Simulation summary

PBEsol+D3(BJ) run on CdHgSTe (P3m1), (11-20) surface plane, 8.9 Å film finished: ionization energy = 5.58 eV
SevenNet-0 (machine-learned potential) run on ordered TaGa0.5Al0.5 (Pmmm), (110) surface plane, 11.6 Å film finished: surface energy = 1.64 J/m²
vdW-DF-cx run on HfO2 (P42/nmc), (100) surface, 3.6 Å film finished: calculated smallest direct gap = 3.930 eV; vs measured: bulk HfO2 (phase not stated): smallest direct gap 5.9 eV
HSE06@PBE run on cubic ZnS finished: calculated widest gap near the Fermi level = 3.399 eV, calculated gap between filled and empty levels = 3.399 eV; vs measured: band gap 3.68 eV (zinc blende, direct, bulk)
LDA run on TiNbMo2 (Imm2), (010) surface, 4.4 Å film finished: density of states within about 0.2 eV of the Fermi level = 1.263 states/eV per atom
PBEsol run on AuTl2 (I4/mcm), (101) surface plane, 6.7 Å film finished: work function = 3.83 eV
LDA run on B2NP (R3m), (11-20) surface plane, 10.1 Å film finished: surface energy = 0.76 J/m²
revPBE+D3(BJ) run on LiCl, (10-10) surface slab, about 14 Å thick, with F for the outermost Cl finished: calculated band gap = 6.15 eV